First-principles data

In the lab, ZrO2 (P42/nmc) shows an electronic permittivity of 4.9 (tetragonal, orientation average). In the lab, ZrO2 (baddeleyite, P21/c) shows a size of the birefringence of 0.07 (greatest minus least index). In the lab, ZrO2 (tetragonal, P42/nmc) shows a refractive index of 2.05 (film, visible region, approximate). With r²SCAN, we obtain for t-zirconia a softest optical mode frequency at q = 0 (negative if unstable) of 102.9 cm^-1, a one-third of the trace of the high-frequency dielectric tensor of 5.075, a static refractive index n(0) averaged over directions of 2.253 and a double refraction (n_e − n_o) of -0.131.

With SevenNet-0 (machine-learned potential), we obtain for MgY₂Ge₂ (#127) (-1.5% isotropic strain within the (100) plane) a strain-induced change in total energy of 3.072 meV per atom and an average of the two in-plane principal stresses (tension taken as positive) of -1.454 GPa.

Calculations on NiAs-type aluminum phosphide (-0.5% isotropic strain within the (0001) plane) with GGA-PBEsol (remark: without LO-TO splitting) yield a maximum zone-center phonon frequency (no LO-TO splitting) of 425 cm^-1.

With vdW-DF-C09, we obtain for Cs₂ScAgCl₆ (#123) (P4/mmm ordering, 67% unlike pairs) an atomic volume of 27.0 A^3/atom.

Calculations on LaPt₂GeSi (#25) (+4.5% isotropic strain within the (100) plane) with PET-OMat-S (machine-learned potential) yield an atomic volume of 19.9 A^3/atom.

Calculations on AgSnF₆ (#2) (-3% isotropic strain within the (001) plane) with SevenNet-l3i5 (machine-learned potential) (remark: doubtful: it relaxed to a cell whose proportions differ from the given one's by over 8%) yield a strain-induced change in total energy of 1.631 meV per atom and an average of the two in-plane principal stresses (tension taken as positive) of -0.600 GPa.

Calculations on Cd₂ZnS₂Se (#156) with PET-OMAD-S (machine-learned potential) yield a B_0 of 60 GPa.

With r²SCAN, we obtain for SrAg₂Ge₂ (#139) an electronic density of states near the Fermi level (within about 0.2 eV) of 0.293 states/eV per atom.

Calculations on CdHg₂Zn₂Te₅ (#44) (uniaxial strain ∥ [100]: +0.75%) with Stillinger-Weber (force field) yield a strain-induced change in total energy of 0.299 meV per atom and a uniaxial stress (tension positive) of 0.417 GPa.

With r2SCAN+SOC, we obtain for Ti₃NbC₄ (#215) an atomic volume of 13.4 A^3/atom.

With GGA-PBEsol, we obtain for HfZrN₂ (#187) (-3% isotropic strain within the (0001) plane) a calculated band gap of 0.00 eV.

With GGA-PBEsol, we obtain for ZrSi₅Ge₆ (#25) an E_f of 0.15 eV per atom.